Computed values

1. interstitial boron atom at the commensurate interface between tetragonal MoSi2(110) and the N-terminated (0001) surface of WC-type TaN, most stable interstitial site, one solute atom per 0.71 nm², matched at 4:9 surface cells, rotated by 0.1°, TaN strained by 2.8% and 2.5%: r2SCAN (remark: not checked against measurements; an idealized interface, with no sites tried inside the TaN) interstitial segregation energy with respect to bulk MoSi2 (negative if segregation is exothermic) -2.65 eV
2. B interstitial at the tetragonal-MoSi2(110)/Ru(0001) CSL interface, one solute atom per 1.24 nm², matched at 7:19 surface cells, rotated by 4.2°, Ru strained by 1.6% and 1.3%: r2SCAN (remark: not checked against measurements; an idealized interface, with no sites tried inside the Ru) segregation energy at the most stable site, relative to an interstitial site in bulk MoSi2 (negative = favourable) -1.75 eV